First-principles data

LAK on r2SCAN geometries predicts that an O atom (bonded to 2 In and 1 Ga; 3.29 Å from the defect) at interstitial H (charge +1; as a hydroxyl; nearest metals Ga at 2.3 Å, In at 2.4 Å, Ga at 2.5 Å, In at 2.7 Å and Ga at 2.8 Å) in amorphous In-Ga-O with In:Ga = 1:5 (remark: such values missed their lab check; a learned potential made the glass) has an oxygen-17 quadrupolar coupling C_Q of 4.41 MHz. r2SCAN with semicore states gives an O atom (bonded to 4 In at 2.13 to 2.41 Å) in amorphous In-Zn-O with In:Zn = 5:1 (pristine, quenched model 4) (remark: such values missed their lab check; a learned potential made the glass) an oxygen-17 quadrupolar coupling C_Q of -3.34 MHz.